Calculated properties

| Formula | Space group | Case | Theory | Remark | Formation energy with Fermi level in mid gap [eV] |
|---|---|---|---|---|---|
| Ca2NF | Fd-3m | S on F's site, in the growth that favours it most | r2SCAN with HSE06 band edges | further charges may be stable | 0.88 |
| monoclinic Cu2HgSiTe2Se2 | C2 | V_Cu center, in the growth environment that most promotes this defect | r2SCAN+rVV10 with HSE06 band edges | - | 0.07 |
| orthorhombic Ca5Al2Sb6 | Pbam | C_Sb center, at (0.16, 0.82, 0), Wyckoff 4g, synthesis conditions most conducive to this defect | r2SCAN+rVV10 with HSE06 band edges | further charges may be stable | 2.96 |
| tetragonal SrTiO3 | I4/mcm | interstitial Sr, in the growth that favours it most | r2SCAN with HSE06 band edges | By its imaginary polar vibration the perfect crystal would distort at 0 K, and these numbers are for the undistorted form | 3.47 |
| tetragonal MgBeSe2 | I-42d | V_Mg center, in the growth environment that most promotes this defect | r2SCAN with HSE06 band edges | further charges may be stable | 1.00 |
| monoclinic Sr2Pt(OH)8 | P2_1/c | V_O center, at (0.44, 0.73, 0.47), Wyckoff 4e, for the growth condition that minimizes the defect's E_f | r2SCAN with HSE06 band edges | further charges may be stable | 2.55 |
| Mg3ZnO4 | Pm-3m | interstitial Zn, in the growth that favours it most | r2SCAN with HSE06 band edges | further charges may be stable | 5.85 |
| 2H-WSe2 | - | Sb_Se center, in the growth environment that most promotes this defect | r2SCAN+rVV10 with HSE06 band edges | - | 0.92 |
| trigonal CaCu2S2 | P-3m1 | Co_Cu center, in the growth environment that most promotes this defect | r2SCAN with HSE06 band edges | further charges may be stable | 0.86 |
| orthorhombic RbCu2VS4 | Ama2 | vanadium-on-Cu antisite, Wyckoff position 4b at (0.25, 0.4, 0.25), most favourable chemical potential limit for the defect | r2SCAN with HSE06 band edges | further charges may be stable | 0.93 |
| monoclinic C9H7NO4Zn | C2/c | V_N center, equilibrated with the crystal's decomposition phases | r2SCAN+rVV10 with HSE06 band edges | - | 2.22 |
| tetragonal NdOCl | P4/nmm | C_O center, in the growth environment that most promotes this defect | r2SCAN with HSE06 band edges | further charges may be stable | 3.30 |